Simulation summary

| Formula | Space group | Theory | Remark | Density of states within about 0.4 eV of the Fermi level [states/eV per atom] |
|---|---|---|---|---|
| Ag3Te | Pm-3m | DFT (PBEsol) | doubtful | 0.216 |